Calculated properties

At the r2SCAN level, the C49-TiSi2/Si(111) contact, with segregated C shows an areal energy density of the interface of 1.41 J m⁻².

According to r2SCAN+rVV10 with HSE06 band edges, face-centered cubic Rh(111) on orthorhombic SrCaGe(001) (remark: this method failed a lab check: a barrier's change between two metals on one substrate) has an electron Schottky barrier of 0.66 eV and a hole Schottky barrier of 0.20 eV.

According to r2SCAN+rVV10, tetragonal InGaAs2(112) [zincblende (110)] with a tetragonal ZnSnAs2(110) overlayer, fit 2 has an interfacial separation energy per unit area of 1.53 J m⁻², a shortest interatomic distance across the interface of 2.44 Å and an interface dipole potential step of 0.07 eV.

At the r2SCAN+rVV10 with HSE06 band edges level, the cubic RbF(100)/hexagonal Al5C3N(0001) interface shows a barrier height for holes going from the film to the substrate of -5.81 eV and a barrier height for electrons going from the substrate to the film of -0.37 eV.

At the r2SCAN+rVV10 with HSE06 band edges level, the HfTe2–ML HfSe2 interface (remark: this method failed a lab check: a barrier's change between two contacts, against spectra) shows an electron Schottky barrier of 0.251 eV and a hole Schottky barrier of 0.885 eV.

According to HSE06 with spin–orbit coupling, AlPSb (Sb fraction 0.5625)/InP (substrate: InP(110)) has a barrier height for electrons going from the first layer to the second layer of -0.456 eV, a barrier height for holes going from the first layer to the second layer of 0.420 eV, a computed band gap Eg of the first layer of 1.420 eV and a computed band gap Eg of the second layer of 1.384 eV.

At the r2SCAN level, the WSi2/Si(111) contact, with segregated Ir shows an areal energy density of the interface of 1.20 J m⁻².

According to r2SCAN with hybrid band edges, a-Zn0.8Al0.2O1.1 on a GaSb substrate (remark: a learned potential made the glass; this method failed its lab check) has a conduction band offset (barrier for electrons) of 0.014 eV and a valence band offset (barrier for holes) of 3.392 eV.

At the r2SCAN+rVV10 level, Ta-terminated TaB2(0001) with a K(110) overlayer shows an interfacial cleavage energy of 1.19 J m⁻², a work of adhesion (capped at twice the metal surface energy) of 0.26 J m⁻², a contact angle θ of 0 degrees and an equilibrium interfacial distance d0 of 3.19 Å.

According to r2SCAN+rVV10, corundum-type Al2O3(01−12) with a Mo(110) overlayer (remark: this method failed a lab check: a work of adhesion's change between two substrates) has an interfacial cleavage energy of 1.82 J m⁻², a work of adhesion (capped at twice the metal surface energy) of 1.82 J m⁻² and a contact angle θ of 117 degrees.

According to r2SCAN+rVV10, the Td-MoTe2–ML WSSe (Se side down) interface has an energy per unit area to separate the interface into unrelaxed slabs of 0.272 J m⁻², a monolayer–substrate separation of 3.542 Å, a WF of the contact of 4.643 eV and a VL shift on addition of the two-dimensional layer of 0.739 eV.

According to r2SCAN+rVV10 with HSE06 band edges, the orthorhombic SrN6(011)/cuprite Cu2O(110) interface has a barrier height for holes going from the film to the substrate of -1.86 eV and a barrier height for electrons going from the substrate to the film of 1.10 eV.

At the r2SCAN with HSE06 band edges level, a-Al2O3 with a PbZn metal gate (remark: a learned potential made the glass; doubtful) shows a hole Schottky barrier of 4.338 eV.

At the r2SCAN+rVV10 level, P6/mmm YSi2(10-11) on Pbca HfO2(010) shows a shortest interatomic distance across the interface of 2.20 Å and an interface dipole barrier of 0.09 eV.

At the HSE06 with r2SCAN's spin-orbit shift level, a bilayer with ZrNI on top of HfS2 shows a computed band gap Eg of the bottom layer of 2.007 eV and a computed band gap Eg of the top layer of 1.168 eV.

At the r2SCAN+rVV10 level, monolayer arsenene on Ga(010) (remark: the sheet didn't stay whole) shows an energy per unit area to separate the interface into unrelaxed slabs of 1.268 J m⁻², a monolayer–substrate separation of 2.385 Å, a WF of the contact of 4.908 eV and a VL shift on addition of the two-dimensional layer of -0.625 eV.